Calculated properties

compound & space group & theory & remark & result \\
\hline
Ag$_{2}$PdSn & No. 123 & PET-OMAD-S (machine-learned potential) & - & modulus of rigidity (Hill average) 15.82 GPa; E$_{VRH}$ 45.38 GPa; highest zone-center phonon frequency of the computed cell 178.0 cm⁻¹; VRH Poisson's ratio 0.434 \\
SrAg$_{2}$GeS$_{4}$ & No. 23 & PET-OMat-S (machine-learned potential) & - & modulus of rigidity (Hill average) 15.05 GPa; E$_{VRH}$ 40.02 GPa; VRH Poisson's ratio 0.330; longitudinal sound velocity v$_{l}$ (polycrystalline) 3.627 km s⁻¹; v$_{t}$ (polycrystal) 1.827 km s⁻¹; Debye temperature (elastic) 213.8 K \\
RbLiZrF$_{6}$ & No. 149 & GGA-PBEsol & - & modulus of rigidity (Hill average) 11.12 GPa; E$_{VRH}$ 28.98 GPa; elastic stiffness constant C$_{11}$ 45.48 GPa; elastic stiffness constant C$_{12}$ 20.64 GPa; elastic stiffness constant C$_{13}$ 14.97 GPa \\
CdZnGa4O8 & R3m & GGA-PBEsol & - & modulus of rigidity (Hill average) 57.50 GPa; E$_{VRH}$ 155.6 GPa; elastic stiffness constant C$_{11}$ 273.5 GPa; elastic stiffness constant C$_{12}$ 132.9 GPa; elastic stiffness constant C$_{13}$ 123.3 GPa \\
Lu$_{2}$Sc$_{4}$Bi$_{3}$Te$_{3}$ & No. 12 & PET-OMAD-S (machine-learned potential) & - & modulus of rigidity (Hill average) 21.89 GPa; E$_{VRH}$ 58.50 GPa; highest zone-center phonon frequency of the computed cell 197.7 cm⁻¹; VRH Poisson's ratio 0.336; longitudinal sound velocity v$_{l}$ (polycrystalline) 3.311 km s⁻¹; v$_{t}$ (polycrystal) 1.644 km s⁻¹ \\
Pt$_{3}$Cu$_{2}$ & No. 166 & MEAM (force field) & - & modulus of rigidity (Hill average) 55.36 GPa; E$_{VRH}$ 152.7 GPa; elastic stiffness constant C$_{11}$ 339.7 GPa; elastic stiffness constant C$_{12}$ 193.0 GPa; elastic stiffness constant C$_{13}$ 161.4 GPa; elastic stiffness constant C$_{33}$ 234.6 GPa \\
CsRbZn$_{2}$Bi$_{2}$ & No. 164 & PET-OMat-S (machine-learned potential) & - & modulus of rigidity (Hill average) 12.04 GPa; E$_{VRH}$ 29.57 GPa; elastic stiffness constant C$_{11}$ 50.89 GPa; elastic stiffness constant C$_{12}$ 16.34 GPa; elastic stiffness constant C$_{13}$ 4.24 GPa; elastic stiffness constant C$_{33}$ 25.54 GPa \\
Ba$_{3}$SiO & No. 74 & GGA-PBEsol & - & modulus of rigidity (Hill average) 16.78 GPa; E$_{VRH}$ 44.47 GPa; VRH Poisson's ratio 0.325; longitudinal sound velocity v$_{l}$ (polycrystalline) 3.551 km s⁻¹; v$_{t}$ (polycrystal) 1.809 km s⁻¹; Debye temperature (elastic) 195.2 K \\
Li$_{4}$CuNI$_{2}$ & No. 71 & GGA-PBEsol & - & modulus of rigidity (Hill average) 16.46 GPa; E$_{VRH}$ 42.25 GPa; VRH Poisson's ratio 0.283; longitudinal sound velocity v$_{l}$ (polycrystalline) 3.761 km s⁻¹; v$_{t}$ (polycrystal) 2.068 km s⁻¹ \\
Ag$_{3}$Mg$_{2}$BiO$_{6}$ & No. 12 & GGA-PBEsol & - & modulus of rigidity (Hill average) 35.54 GPa; E$_{VRH}$ 96.16 GPa; VRH Poisson's ratio 0.353; longitudinal sound velocity v$_{l}$ (polycrystalline) 4.742 km s⁻¹; v$_{t}$ (polycrystal) 2.260 km s⁻¹ \\
CdZn3O4 & R-3m & GGA-PBEsol & - & modulus of rigidity (Hill average) 60.22 GPa; E$_{VRH}$ 162.0 GPa; elastic stiffness constant C$_{11}$ 254.8 GPa; elastic stiffness constant C$_{12}$ 138.1 GPa; elastic stiffness constant C$_{13}$ 127.0 GPa \\
BeSiSb$_{2}$ & No. 122 & PET-OMAD-S (machine-learned potential) & - & modulus of rigidity (Hill average) 36.52 GPa; E$_{VRH}$ 90.78 GPa; elastic stiffness constant C$_{11}$ 92.67 GPa; elastic stiffness constant C$_{12}$ 41.71 GPa; elastic stiffness constant C$_{13}$ 41.95 GPa; elastic stiffness constant C$_{33}$ 92.61 GPa \\
C$_{3}$BrN & No. 11 & rVV10 & - & modulus of rigidity (Hill average) 7.35 GPa; E$_{VRH}$ 19.08 GPa; VRH Poisson's ratio 0.298 \\
InAl$_{4}$BP$_{6}$ & No. 156 & SevenNet-0 (machine-learned potential) & - & modulus of rigidity (Hill average) 23.88 GPa; E$_{VRH}$ 65.14 GPa; elastic stiffness constant C$_{11}$ 113.4 GPa; elastic stiffness constant C$_{12}$ 59.25 GPa; elastic stiffness constant C$_{13}$ 53.92 GPa; elastic stiffness constant C$_{33}$ 163.9 GPa \\
Mg2ZrS2O2 & Cm & MACE-MPA-0 (machine-learned potential) & - & modulus of rigidity (Hill average) 28.68 GPa; E$_{VRH}$ 75.59 GPa; highest zone-center phonon frequency of the computed cell 499.6 cm⁻¹; mixing energy relative to Mg$_{2}$ZrO$_{4}$ and Mg$_{2}$ZrS$_{4}$ in the C2/m structure 110.2 meV atom⁻¹; VRH Poisson's ratio 0.318; longitudinal sound velocity v$_{l}$ (polycrystalline) 5.898 km s⁻¹ \\
SrB$_{2}$Te$_{4}$ & No. 66 & PET-OMAD-S+D3(BJ) (machine-learned potential) & - & modulus of rigidity (Hill average) 22.98 GPa; E$_{VRH}$ 57.12 GPa; VRH Poisson's ratio 0.243; longitudinal sound velocity v$_{l}$ (polycrystalline) 3.435 km s⁻¹; v$_{t}$ (polycrystal) 2.001 km s⁻¹; Debye temperature (elastic) 224.2 K \\
Sr$_{2}$AuSb & No. 38 & GAM & doubtful: it relaxed to a cell whose proportions differ from the given one's by over 8% & modulus of rigidity (Hill average) 12.38 GPa; E$_{VRH}$ 32.32 GPa; relative energy E$_{rel}$ (reference: Fm$\bar{3}$m structure) 85.39 meV atom⁻¹; VRH Poisson's ratio 0.305; longitudinal sound velocity v$_{l}$ (polycrystalline) 2.747 km s⁻¹; v$_{t}$ (polycrystal) 1.455 km s⁻¹ \\
Nb$_{6}$RuSn & No. 200 & PET-MAD-S 1.6 (machine-learned potential) & - & modulus of rigidity (Hill average) 51.81 GPa; E$_{VRH}$ 139.2 GPa; elastic stiffness constant C$_{11}$ 243.6 GPa; elastic stiffness constant C$_{12}$ 101.2 GPa; elastic stiffness constant C$_{44}$ 41.77 GPa; VRH Poisson's ratio 0.344 \\
Li$_{2}$SiSeS$_{2}$ & No. 9 & GGA-PBEsol & - & modulus of rigidity (Hill average) 14.78 GPa; E$_{VRH}$ 38.83 GPa; highest zone-center phonon frequency of the computed cell 577.7 cm⁻¹; mixing energy relative to Li$_{2}$SiSe$_{3}$ and Li$_{2}$SiS$_{3}$ in the Cc structure -8.788 meV atom⁻¹; VRH Poisson's ratio 0.314; longitudinal sound velocity v$_{l}$ (polycrystalline) 4.652 km s⁻¹ \\
magnesium sulfide (MgS) & No. 216 & r²SCAN & - & modulus of rigidity (Hill average) 21.59 GPa; E$_{VRH}$ 57.94 GPa; relative energy E$_{rel}$ (reference: P42/mnm structure) -19.87 meV atom⁻¹; VRH Poisson's ratio 0.342; longitudinal sound velocity v$_{l}$ (polycrystalline) 6.584 km s⁻¹ \\
TaRhSn & F-43m & GGA-PBEsol & - & modulus of rigidity (Hill average) 74.26 GPa; E$_{VRH}$ 196.2 GPa; elastic stiffness constant C$_{11}$ 272.5 GPa; elastic stiffness constant C$_{12}$ 137.9 GPa; elastic stiffness constant C$_{44}$ 79.31 GPa \\
BaCu$_{2}$Al$_{3}$ & No. 191 & PET-OMAD-S (machine-learned potential) & - & modulus of rigidity (Hill average) 41.21 GPa; E$_{VRH}$ 103.9 GPa; elastic stiffness constant C$_{11}$ 115.6 GPa; elastic stiffness constant C$_{12}$ 37.00 GPa; elastic stiffness constant C$_{13}$ 57.59 GPa; elastic stiffness constant C$_{33}$ 119.8 GPa \\
Ca2Ir3As & R-3m & SevenNet-l3i5 (machine-learned potential) & - & modulus of rigidity (Hill average) 42.12 GPa; E$_{VRH}$ 112.3 GPa; elastic stiffness constant C$_{11}$ 213.1 GPa; elastic stiffness constant C$_{12}$ 106.7 GPa; elastic stiffness constant C$_{13}$ 55.58 GPa; elastic stiffness constant C$_{33}$ 171.3 GPa \\
Sr2AuAs & R3m & PET-MAD-S 1.6 (machine-learned potential) & - & modulus of rigidity (Hill average) 15.87 GPa; E$_{VRH}$ 41.39 GPa; relative energy E$_{rel}$ (reference: Fm$\bar{3}$m structure) 43.94 meV atom⁻¹; VRH Poisson's ratio 0.304; longitudinal sound velocity v$_{l}$ (polycrystalline) 3.162 km s⁻¹; v$_{t}$ (polycrystal) 1.678 km s⁻¹ \\
strontium metavanadate (SrV$_{2}$O$_{6}$) & No. 12 & GGA-PBEsol & - & modulus of rigidity (Hill average) 19.61 GPa; E$_{VRH}$ 48.67 GPa; VRH Poisson's ratio 0.241; longitudinal sound velocity v$_{l}$ (polycrystalline) 4.225 km s⁻¹; v$_{t}$ (polycrystal) 2.469 km s⁻¹ \\
PbSi$_{5}$C$_{6}$ & No. 115 & GGA-PBEsol & - & modulus of rigidity (Hill average) 147.4 GPa; E$_{VRH}$ 354.0 GPa; elastic stiffness constant C$_{11}$ 439.1 GPa; elastic stiffness constant C$_{12}$ 30.87 GPa; elastic stiffness constant C$_{13}$ 126.6 GPa \\
Mg$_{4}$TeS$_{3}$ & No. 215 & GGA-PBEsol & - & modulus of rigidity (Hill average) 15.81 GPa; E$_{VRH}$ 43.01 GPa; highest zone-center phonon frequency of the computed cell 337.0 cm⁻¹; mixing energy relative to MgTe and MgS in the F$\bar{4}$3m structure 42.23 meV atom⁻¹; VRH Poisson's ratio 0.360; longitudinal sound velocity v$_{l}$ (polycrystalline) 5.204 km s⁻¹ \\
MgPb$_{2}$SnTe$_{4}$ & No. 12 & PET-OMat-S (machine-learned potential) & - & modulus of rigidity (Hill average) 20.56 GPa; E$_{VRH}$ 52.85 GPa; VRH Poisson's ratio 0.285; longitudinal sound velocity v$_{l}$ (polycrystalline) 3.171 km s⁻¹; v$_{t}$ (polycrystal) 1.738 km s⁻¹; Debye temperature (elastic) 180.7 K \\
Na$_{2}$ZnO$_{2}$ & No. 139 & LDA & - & modulus of rigidity (Hill average) 24.75 GPa; E$_{VRH}$ 65.68 GPa; elastic stiffness constant C$_{11}$ 98.03 GPa; elastic stiffness constant C$_{12}$ 34.87 GPa; elastic stiffness constant C$_{13}$ 29.79 GPa \\
SrLaPd$_{6}$Au$_{4}$ & No. 71 & MACE-MPA-0 (machine-learned potential) & - & modulus of rigidity (Hill average) 42.52 GPa; E$_{VRH}$ 112.3 GPa; highest zone-center phonon frequency of the computed cell 203.9 cm⁻¹; mixing energy relative to SrPd$_{3}$Au$_{2}$ and LaPd$_{3}$Au$_{2}$ in the P6/mmm structure 1.215 meV atom⁻¹; VRH Poisson's ratio 0.321; longitudinal sound velocity v$_{l}$ (polycrystalline) 3.761 km s⁻¹ \\
Ga$_{4}$Al$_{2}$As$_{5}$Sb & No. 156 & PET-MAD-S 1.6 (machine-learned potential) & - & modulus of rigidity (Hill average) 36.78 GPa; E$_{VRH}$ 92.04 GPa; elastic stiffness constant C$_{11}$ 113.2 GPa; elastic stiffness constant C$_{12}$ 40.43 GPa; elastic stiffness constant C$_{13}$ 27.42 GPa; elastic stiffness constant C$_{33}$ 138.6 GPa \\
strontium thioaluminate (SrAl$_{2}$S$_{4}$) & No. 97 & SG4 & - & modulus of rigidity (Hill average) 24.98 GPa; E$_{VRH}$ 61.80 GPa; elastic stiffness constant C$_{11}$ 60.97 GPa; elastic stiffness constant C$_{12}$ 20.83 GPa; elastic stiffness constant C$_{13}$ 19.55 GPa \\